YScAu2Cd2 (space group P4/mmm, no. 123) by r2SCAN meta-GGA → a 3.683 Å, cell parameter along the c axis 9.271 Å, ρ_calc 9.936 g/cm³, average nearest-neighbor distance ⟨d_NN⟩ 3.003 Å, shortest Au nearest-neighbour distance 2.986 Å, longest Au–X distance (X = first-shell neighbor) 3.683 Å
AgRuNi2C (space group P4/mmm, no. 123) by r2SCAN meta-GGA → C33 497.2 GPa, C44 66.03 GPa, Poisson's ratio (Hill) 0.329, longitudinal acoustic velocity (polycrystalline average) 5.931 km s⁻¹, transverse elastic wave velocity in the polycrystal 2.991 km s⁻¹, elastic Debye temperature θ_D 438.8 K
HfZrTaS6 (space group P3m1, no. 156) by r2SCAN+D3(BJ) → a 3.552 Å, cell parameter along the c axis 17.59 Å, ρ_calc 5.558 g/cm³, average nearest-neighbor distance ⟨d_NN⟩ 2.520 Å, shortest Hf nearest-neighbour distance 2.518 Å, longest Hf–X distance (X = first-shell neighbor) 2.521 Å
TaP (space group I41md, no. 109), (100)-plane biaxial strain: +3%, cell clamped out of plane by r2SCAN meta-GGA (remark: doubtful: two programs disagree under PBEsol) → k (589 nm) 2.235